conversion of Al(CH$_{3}$CH(CH$_{2}$)CH$_{3}$)Cl$_{2}$(ad) to Al(CH$_{3}$CH(CH$_{2}$)CH$_{3}$)Cl(ad) + Cl(ad) on the mixed Al/Sc termination of Al$_{3}$Sc(111) by harmonic transition-state theory on RPBE//rev-vdW-DF2 => base-10 logarithm of the forward reaction rate constant in s⁻¹ at 200 °C 11.7, base-10 logarithm of the forward reaction rate constant in s⁻¹ at 300 °C 11.8, base-10 logarithm of the forward reaction rate constant in s⁻¹ at 400 °C 11.9, lg(k$_{rev}$/s⁻¹) at 300 °C, site-normalised, unit coverages 9.4, log10 of the reactive sticking coefficient at 300 °C -1.2
reaction W(Cp)* → W* + (Cp)* on W(110) by harmonic transition-state theory on RPBE//rev-vdW-DF2 (remark: no saddle, and the path may rise further) => base-10 logarithm of the forward reaction rate constant in s⁻¹ at 200 °C 3.4, base-10 logarithm of the forward reaction rate constant in s⁻¹ at 300 °C 4.8, base-10 logarithm of the forward reaction rate constant in s⁻¹ at 400 °C 5.8, lg(k$_{rev}$/s⁻¹) at 300 °C, site-normalised, unit coverages 10.1
hydrogen abstraction from CH$_{3}$CH$_{2}$OH* by acac*, yielding CH$_{3}$CH$_{2}$O* and Hacac*, on Rh(111), Hacac: acetylacetone (enol), acac: acetylacetonate by harmonic transition-state theory on rev-vdW-DF2 (remark: this method missed its lab check on barriers; a lower minimum lies just before the saddle) => common logarithm of the rate constant of the forward reaction in s⁻¹ per site, at 200 °C and unit coverages 11.7, common logarithm of the rate constant of the forward reaction in s⁻¹ per site, at 300 °C and unit coverages 11.7, common logarithm of the rate constant of the forward reaction in s⁻¹ per site, at 400 °C and unit coverages 11.7
the reaction Ru(MeCp)* + O* → Ru(cyclo[C(CH2)CHCHCHCH])* + OH* on Ru(0001) by harmonic transition-state theory on rev-vdW-DF2 (remark: this method missed its lab check on barriers; no saddle was found on the path) => common logarithm of the rate constant of the forward reaction in s⁻¹ per site, at 200 °C and unit coverages -2.7, common logarithm of the rate constant of the forward reaction in s⁻¹ per site, at 300 °C and unit coverages 0.1, common logarithm of the rate constant of the forward reaction in s⁻¹ per site, at 400 °C and unit coverages 2.1, lg(k$_{rev}$/s⁻¹) at 300 °C, site-normalised, unit coverages 6.1
reaction Mo((CH3)3CN)2(N(CH3)2)2* + H* → Mo((CH3)3CN)2(N(CH3)2)* + HN(CH3)2* on Mo(110) precovered with 4.6 H per nm², 1.75 nm² cell by harmonic transition-state theory on optB88-vdW//rev-vdW-DF2 (remark: the same calculation in rev-vdW-DF2 missed its lab check on clean surfaces' barriers; the barrier may be too low, as DFT didn't follow the whole path; DFT didn't follow the whole path; may be too fast, as any rise to the separated fragments isn't counted) => common logarithm of the rate constant of the forward reaction in s⁻¹ per site, at 200 °C and unit coverages -3.1, common logarithm of the rate constant of the forward reaction in s⁻¹ per site, at 300 °C and unit coverages -0.1, common logarithm of the rate constant of the forward reaction in s⁻¹ per site, at 400 °C and unit coverages 2.0
reaction SiCl$_{2}$N(CH$_{3}$)$_{2}$* → N(CH$_{3}$)$_{2}$* + SiCl$_{2}$* on Ru/Si-terminated CsCl-type RuSi(110) by harmonic transition-state theory on r2SCAN+rVV10//rev-vdW-DF2 (remark: the same calculation in rev-vdW-DF2 missed its lab check on barriers) => base-10 logarithm of the forward reaction rate constant in s⁻¹ at 200 °C 1.9, base-10 logarithm of the forward reaction rate constant in s⁻¹ at 300 °C 4.1, base-10 logarithm of the forward reaction rate constant in s⁻¹ at 400 °C 5.5, lg(k$_{rev}$/s⁻¹) at 300 °C, site-normalised, unit coverages 9.9
reaction Mo(N(CH3)2)3(NH3)* → Mo(N(CH3)2)3* + NH3* on Mo/N-terminated β-Mo2N(001) by harmonic transition-state theory on optB88-vdW//rev-vdW-DF2 (remark: the same calculation in rev-vdW-DF2 missed its lab check on barriers) => base-10 logarithm of the forward reaction rate constant in s⁻¹ at 200 °C 6.5, base-10 logarithm of the forward reaction rate constant in s⁻¹ at 300 °C 7.7, base-10 logarithm of the forward reaction rate constant in s⁻¹ at 400 °C 8.6
the reaction IrF6* + Al* → IrF5* + AlF* on Ir(111) by harmonic transition-state theory on r2SCAN+rVV10//rev-vdW-DF2 (remark: the same calculation in rev-vdW-DF2 missed its lab check on barriers; the barrier may be too low, as DFT didn't follow the whole path) => common logarithm of the rate constant of the forward reaction in s⁻¹ per site, at 200 °C and unit coverages 11.3, common logarithm of the rate constant of the forward reaction in s⁻¹ per site, at 300 °C and unit coverages 11.5, common logarithm of the rate constant of the forward reaction in s⁻¹ per site, at 400 °C and unit coverages 11.7, lg(k$_{rev}$/s⁻¹) at 300 °C, site-normalised, unit coverages -17.6
CNH$_{2}$* → CNH* + H* on Si-terminated TiSi(210) (b < c < a) by harmonic transition-state theory on RPBE//rev-vdW-DF2 => base-10 logarithm of the forward reaction rate constant in s⁻¹ at 200 °C 3.4, base-10 logarithm of the forward reaction rate constant in s⁻¹ at 300 °C 5.2, base-10 logarithm of the forward reaction rate constant in s⁻¹ at 400 °C 6.4, lg(k$_{rev}$/s⁻¹) at 300 °C, site-normalised, unit coverages 7.8
CHCHCH$_{2}$O(ads) → CCHCH$_{2}$O(ads) + H(ads) on the Co(0001) surface by harmonic transition-state theory on optB88-vdW//rev-vdW-DF2 (remark: the same calculation in rev-vdW-DF2 missed its lab check on barriers) => base-10 logarithm of the forward reaction rate constant in s⁻¹ at 200 °C 10.9, base-10 logarithm of the forward reaction rate constant in s⁻¹ at 300 °C 11.4, base-10 logarithm of the forward reaction rate constant in s⁻¹ at 400 °C 11.7, lg(k$_{rev}$/s⁻¹) at 300 °C, site-normalised, unit coverages 8.4
CH$_{3}$N* dissociation into CH$_{3}$* and N* on the N-terminated ε-TaN(10-11) surface by harmonic transition-state theory on r2SCAN+rVV10//rev-vdW-DF2 (remark: the same calculation in rev-vdW-DF2 missed its lab check on barriers) => base-10 logarithm of the forward reaction rate constant in s⁻¹ at 200 °C -3.2, base-10 logarithm of the forward reaction rate constant in s⁻¹ at 300 °C -0.3, base-10 logarithm of the forward reaction rate constant in s⁻¹ at 400 °C 1.7, lg(k$_{rev}$/s⁻¹) at 300 °C, site-normalised, unit coverages -4.7
SiH$_{2}$N(CH$_{3}$)$_{2}$* → SiHN(CH$_{3}$)$_{2}$* + H* on the Si-terminated CoSi$_{2}$(111) surface by harmonic transition-state theory on optB88-vdW//rev-vdW-DF2 (remark: the same calculation in rev-vdW-DF2 missed its lab check on barriers) => base-10 logarithm of the forward reaction rate constant in s⁻¹ at 200 °C 6.9, base-10 logarithm of the forward reaction rate constant in s⁻¹ at 300 °C 8.0, base-10 logarithm of the forward reaction rate constant in s⁻¹ at 400 °C 8.8, lg(k$_{rev}$/s⁻¹) at 300 °C, site-normalised, unit coverages 8.5
loss of one I atom from adsorbed SiICH3 to the surface, forming SiCH3* and I*, on Si-terminated MoSi2(112) in the tetragonal phase by harmonic transition-state theory on optB88-vdW//rev-vdW-DF2 (remark: the same calculation in rev-vdW-DF2 missed its lab check on barriers; the saddle is mainly another motion than the bond's breaking) => base-10 logarithm of the forward reaction rate constant in s⁻¹ at 200 °C 11.0, base-10 logarithm of the forward reaction rate constant in s⁻¹ at 300 °C 11.2, base-10 logarithm of the forward reaction rate constant in s⁻¹ at 400 °C 11.4
CH$_{2}$CHNCH$_{2}$* → CH$_{2}$CNCH$_{2}$* + H* on the Si-terminated NiSi$_{2}$(111) surface by harmonic transition-state theory on r2SCAN+rVV10//rev-vdW-DF2 (remark: the same calculation in rev-vdW-DF2 missed its lab check on barriers) => base-10 logarithm of the forward reaction rate constant in s⁻¹ at 200 °C -0.4, base-10 logarithm of the forward reaction rate constant in s⁻¹ at 300 °C 2.1, base-10 logarithm of the forward reaction rate constant in s⁻¹ at 400 °C 3.8, lg(k$_{rev}$/s⁻¹) at 300 °C, site-normalised, unit coverages 6.0, log10 of the reactive sticking coefficient at 300 °C 0.0
SiH$_{3}$F* → SiH$_{3}$* + F* on the Si-terminated Mo$_{5}$Si$_{3}$(110) surface by harmonic transition-state theory on r2SCAN+rVV10//rev-vdW-DF2 (remark: the same calculation in rev-vdW-DF2 missed its lab check on barriers; it probably has a faster way to split) => base-10 logarithm of the forward reaction rate constant in s⁻¹ at 200 °C -0.8, base-10 logarithm of the forward reaction rate constant in s⁻¹ at 300 °C 1.6, base-10 logarithm of the forward reaction rate constant in s⁻¹ at 400 °C 3.2, lg(k$_{rev}$/s⁻¹) at 300 °C, site-normalised, unit coverages 0.9, log10 of the reactive sticking coefficient at 300 °C -2.8
reaction Ti(N(CH3)2)2(Cp)* → Ti(N(CH3)2)2* + (Cp)* on Al-terminated Al3Ti(110) by harmonic transition-state theory on r2SCAN+rVV10//rev-vdW-DF2 (remark: the same calculation in rev-vdW-DF2 missed its lab check on barriers; may include the slab's own magnetism; the saddle has no imaginary mode on a rigid slab; a much lower path may exist; DFT didn't follow the whole path) => base-10 logarithm of the forward reaction rate constant in s⁻¹ at 200 °C -5.0, base-10 logarithm of the forward reaction rate constant in s⁻¹ at 300 °C -1.6, base-10 logarithm of the forward reaction rate constant in s⁻¹ at 400 °C 0.7, lg(k$_{rev}$/s⁻¹) at 300 °C, site-normalised, unit coverages -0.4
CH$_{3}$NHCH* → CH$_{3}$NHC* + H* step on the Si-terminated RhSi(011) slab (MnP prototype, axes b < a < c) by harmonic transition-state theory on rev-vdW-DF2 (remark: this method missed its lab check on barriers) => base-10 logarithm of the forward reaction rate constant in s⁻¹ at 200 °C -0.4, base-10 logarithm of the forward reaction rate constant in s⁻¹ at 300 °C 1.9, base-10 logarithm of the forward reaction rate constant in s⁻¹ at 400 °C 3.6, lg(k$_{rev}$/s⁻¹) at 300 °C, site-normalised, unit coverages 6.0
the reaction TiF4* + AlI2* → AlFI2* + TiF3* on Al-terminated γ-TiAl(110) by harmonic transition-state theory on r2SCAN+rVV10//rev-vdW-DF2 (remark: the same calculation in rev-vdW-DF2 missed its lab check on barriers; the slab's lower magnetic state isn't used) => common logarithm of the rate constant of the forward reaction in s⁻¹ per site, at 200 °C and unit coverages 6.2, common logarithm of the rate constant of the forward reaction in s⁻¹ per site, at 300 °C and unit coverages 7.4, common logarithm of the rate constant of the forward reaction in s⁻¹ per site, at 400 °C and unit coverages 8.3
COH* → CO* + H* on the Al-terminated Al$_{3}$Ta(110) surface by harmonic transition-state theory on rev-vdW-DF2 (remark: this method missed its lab check on barriers) => base-10 logarithm of the forward reaction rate constant in s⁻¹ at 200 °C 6.4, base-10 logarithm of the forward reaction rate constant in s⁻¹ at 300 °C 7.6, base-10 logarithm of the forward reaction rate constant in s⁻¹ at 400 °C 8.4
scission of SiH$_{2}$N(CH$_{3}$)$_{2}$* into SiHN(CH$_{3}$)$_{2}$* and H* on the (100) face of the δ phase of Ni$_{2}$Si terminated by Ni (axes b < a < c) by harmonic transition-state theory on r2SCAN+rVV10//rev-vdW-DF2 (remark: the same calculation in rev-vdW-DF2 missed its lab check on barriers) => base-10 logarithm of the forward reaction rate constant in s⁻¹ at 200 °C 10.3, base-10 logarithm of the forward reaction rate constant in s⁻¹ at 300 °C 11.0, base-10 logarithm of the forward reaction rate constant in s⁻¹ at 400 °C 11.4, lg(k$_{rev}$/s⁻¹) at 300 °C, site-normalised, unit coverages 13.1
the reaction CH3CCH3* → CH3CCH2* + H* on Si/Ti-terminated C54-TiSi2(131) (axes a < b < c) by harmonic transition-state theory on optB88-vdW//rev-vdW-DF2 (remark: the same calculation in rev-vdW-DF2 missed its lab check on barriers) => base-10 logarithm of the forward reaction rate constant in s⁻¹ at 200 °C 8.8, base-10 logarithm of the forward reaction rate constant in s⁻¹ at 300 °C 9.6, base-10 logarithm of the forward reaction rate constant in s⁻¹ at 400 °C 10.1, lg(k$_{rev}$/s⁻¹) at 300 °C, site-normalised, unit coverages 9.1
elementary step W(CO)$_{4}$* + * → W(CO)$_{3}$* + CO* on tetragonal WSi$_{2}$(112) with Si termination by harmonic transition-state theory on optB88-vdW//rev-vdW-DF2 (remark: the same calculation in rev-vdW-DF2 missed its lab check on barriers; no saddle, as the path falls straight to the products) => base-10 logarithm of the forward reaction rate constant in s⁻¹ at 200 °C 10.5, base-10 logarithm of the forward reaction rate constant in s⁻¹ at 300 °C 11.0, base-10 logarithm of the forward reaction rate constant in s⁻¹ at 400 °C 11.4, lg(k$_{rev}$/s⁻¹) at 300 °C, site-normalised, unit coverages 7.9
TaF$_{5}$(a) + H(a) → TaF$_{4}$(a) + HF(a) on TaSi$_{2}$(10-12) (Si-terminated) by harmonic transition-state theory on r2SCAN+rVV10//rev-vdW-DF2 (remark: the same calculation in rev-vdW-DF2 missed its lab check on barriers; the barrier may be too low, as DFT didn't follow the whole path) => common logarithm of the rate constant of the forward reaction in s⁻¹ per site, at 200 °C and unit coverages -6.5, common logarithm of the rate constant of the forward reaction in s⁻¹ per site, at 300 °C and unit coverages -3.1, common logarithm of the rate constant of the forward reaction in s⁻¹ per site, at 400 °C and unit coverages -0.7, lg(k$_{rev}$/s⁻¹) at 300 °C, site-normalised, unit coverages 6.0